DFT results

LaAuGa₅ [#123], neutral La on the Ga site (12-fold site), calculated in a cell of 28 atoms; HSE06; DOS near EF (about ±0.4 eV) 0.311 states/eV per atom
blue gold (AuIn₂), Hf atom occupying an In lattice site, with 3.12% hafnium; HSE06 (remark: doubtful); DOS near EF (about ±0.4 eV) 0.260 states/eV per atom
ordered Mg₁.₅Zn₁.₅La [#160], Al atom occupying a Zn lattice site (site 1 of 3), 1 out of 12; r²SCAN; DOS near EF (about ±0.4 eV) 0.408 states/eV per atom
Sc₃NiCu₂ [#65]; HSE06; DOS near EF (about ±0.4 eV) 0.525 states/eV per atom
Ca₂ScPt₄Si₃ [#21], neutral missing Si atom (8-fold site), calculated in a cell of 30 atoms; HISS; DOS near EF (about ±0.4 eV) 0.424 states/eV per atom
PtSTe [C2/m], neutral O interstitial, 36-atom cell; HSE06+D3(BJ); DOS near EF (about ±0.4 eV) 0.121 states/eV per atom
CrB-type ScSi [#63], Na atom occupying a Sc lattice site, 1 out of 14; r2SCAN+SOC; DOS near EF (about ±0.4 eV) 0.481 states/eV per atom
YCoC [P42/mmc], N substituting for C, 1 in 8; HSE06; DOS near EF (about ±0.4 eV) 0.159 states/eV per atom; spin polarisation in the vicinity of the Fermi level -14.56 %; largest on-site spin moment 1.960 μB
UCoGe [#62]; rVV10; DOS near EF (about ±0.4 eV) 1.532 states/eV per atom; spin polarisation in the vicinity of the Fermi level 44.61 %; largest on-site spin moment 1.093 μB
NiAs-type TiSe [P63/mmc], Zn substituting for Ti, 1 in 18; r2SCAN+SOC; DOS near EF (about ±0.4 eV) 0.721 states/eV per atom
LuNi₄Cd [#216], neutral He at an interstitial site, calculated in a cell of 24 atoms; r²SCAN; DOS near EF (about ±0.4 eV) 0.752 states/eV per atom
TiPtS₄ [#164], neutral Pt self-interstitial, calculated in a cell of 24 atoms; rev-vdW-DF2; DOS near EF (about ±0.4 eV) 0.365 states/eV per atom
Mg₄Sc₅Au [#123], neutral missing Mg atom (8-fold site), calculated in a cell of 40 atoms; SOGGA; DOS near EF (about ±0.4 eV) 1.139 states/eV per atom
La₂Pd₄Sb₃As [#115], neutral missing Pd atom (site 2 of 3), calculated in a cell of 30 atoms; r²SCAN; DOS near EF (about ±0.4 eV) 0.392 states/eV per atom
SrPd₃Si [#12]; rev-vdW-DF2; DOS near EF (about ±0.4 eV) 0.404 states/eV per atom
Zr₂TiRe₈Al [#156]; LDA; DOS near EF (about ±0.4 eV) 0.813 states/eV per atom
UCoGa5 [P4/mmm], Ni substituting for Co, 1 in 4; TM; DOS near EF (about ±0.4 eV) 0.969 states/eV per atom
YGe [#15], neutral C at an interstitial site, calculated in a cell of 32 atoms; SCAN+rVV10; DOS near EF (about ±0.4 eV) 0.526 states/eV per atom
In₃S₄ [#141], Pb atom occupying an In lattice site (6-fold site), 1 out of 12; r²SCAN; DOS near EF (about ±0.4 eV) 0.252 states/eV per atom
Hf₂MoN₃ [#187], neutral Hf on the Mo site, calculated in a cell of 48 atoms; r2SCAN+D3(BJ); DOS near EF (about ±0.4 eV) 0.470 states/eV per atom
Ti₂Pd [#69]; r2SCAN+SOC; DOS near EF (about ±0.4 eV) 0.692 states/eV per atom
ScTeSe [#63]; rMS-RPBEl; DOS near EF (about ±0.4 eV) 0.229 states/eV per atom
BaGa₄Al₃ [#123]; r²SCAN; DOS near EF (about ±0.4 eV) 0.269 states/eV per atom
Hf₃Nb₄C₂N₅ [#1], O atom occupying a N lattice site (site 3 of 5), 1 out of 10; GAM (remark: doubtful: the cells may differ in a second way, such as a distortion that only some of them made, so their differences needn't come from the stated change); DOS near EF (about ±0.4 eV) 0.304 states/eV per atom
IrCo14Ni [P4/mmm]; r²SCAN; DOS near EF (about ±0.4 eV) 0.805 states/eV per atom; spin polarisation in the vicinity of the Fermi level -65.47 %; largest on-site spin moment 2.001 μB
Mg12RhIn3 [P4/mmm], neutral H interstitial, 32-atom cell; OFR2; DOS near EF (about ±0.4 eV) 0.418 states/eV per atom
Ta₂NbCN₂ [#156], Mo atom occupying a Nb lattice site, 1 out of 4; PBEsol; DOS near EF (about ±0.4 eV) 0.370 states/eV per atom
Sr₂CaPd₃Sb₄ [#115], neutral missing Sb atom (site 3 of 3), calculated in a cell of 30 atoms; r²SCAN; DOS near EF (about ±0.4 eV) 0.408 states/eV per atom
MgTi₂Rh₃ [#123]; vdW-DF-cx; DOS near EF (about ±0.4 eV) 0.782 states/eV per atom
Zr₂TaNbTe₈ [#164], Bi atom occupying a Te lattice site (site 1 of 4), 1 out of 24; TASK; DOS near EF (about ±0.4 eV) 0.415 states/eV per atom
ScTiPd₂ [#123], neutral missing Ti atom, calculated in a cell of 32 atoms; r²SCAN; DOS near EF (about ±0.4 eV) 0.950 states/eV per atom
Cu₃AsSe₄ [#25]; r²SCAN; DOS near EF (about ±0.4 eV) 0.518 states/eV per atom